monoclinic NbOBr2 in C2, No. 5, gap: HSE06, wavelength: 473, thickness: 500
functional: r²SCAN+D4 with independent particles and HSE06's gap, at 473 nm
real refractive index (473 nm): 2.69
birefringence Δn at 473 nm: 0.871